Simulation summary

r2SCAN meta-GGA predicts that BaSrTiPbO6 (Pmm2) (+1.6% biaxial strain in the (001) plane) has an average volume per atom of 14.3 Å^3/atom.
PET-OMat-S+D3(BJ) (machine-learned potential) gives orthorhombic ordered Ge0.5Si0.5O2 (#31) an average volume per atom of 8.7 Å^3/atom.
RPBE gives orthorhombic NiGe (#62) (+6.75% shear strain between [010] and [001]) a density of states within about 0.2 eV of the Fermi energy of 0.316 states/eV per atom.
SCAN predicts that orthorhombic WTiO4 (#47) has a density of states within about 0.4 eV of the Fermi energy of 0.446 states/eV per atom.
WC gives VMoN2 (P4/mmm) (remark: doubtful) a largest atomic spin magnetic moment of 0.405 Bohr magnetons.
DFT (PBEsol) gives monoclinic CoNi3SiV3 (#6) a theoretical density of 7.559 g/cc, an average nearest-neighbor distance of 2.378 Å, a lattice constant a of 4.561 Å, a lattice parameter b of 4.027 Å, a c-axis lattice parameter of 4.978 Å and an angle between the a and c axes of the conventional cell of 91.90 °.
GFN1-xTB (tight binding) predicts that hcp Pd (+2% biaxial strain in the (10-10) plane) (remark: without LO-TO splitting) has a highest-frequency Γ mode without LO–TO splitting of 167 cm-1.
DFT (PBE) predicts that monoclinic CdSn2O3 (#12) (-1.2% uniaxial strain along [010]) has a calculated lowest direct bandgap of 1.668 eV.
DFT (PBE) gives trigonal AuCuSn2 (#156) a density of states within about 0.4 eV of the Fermi energy of 0.355 states/eV per atom.
DFT (PBEsol) gives hexagonal SnSb (#187) a density of states within about 0.4 eV of the Fermi energy of 0.540 states/eV per atom.
r2SCAN meta-GGA gives tetragonal ordered PbZr0.5Ti0.5O3 (#123) (started as P4/mmm) an E_form of -2.63 eV/atom.
DFT (PBEsol) gives a sheet of PdPtSe2S2 (+2.25% uniaxial strain along a shortest lattice vector, other dimensions held) an electron affinity χ of 4.28 eV.